Q: What does r²SCAN-D4//ωB97X-D3(BJ) give for the gas-phase dissociative electron attachment e⁻ + SiF3(OMe) → SiF2(OMe) + F⁻ (remark: not checked against measurements)?
A: The thermochemical onset at 0 K is 3.57 eV.

Q: What does LAK on r²SCAN geometries give for an O atom (bonded to 4 Zn at 1.91 to 2.11 Å) in amorphous In-Ga-Zn oxide (In:Ga:Zn = 1:1:2) (defect-free, quenched sample 1) (remark: such values missed their lab check; a learned potential made the glass)?
A: The electric quadrupole coupling constant C_Q of the O-17 nucleus is 2.14 MHz.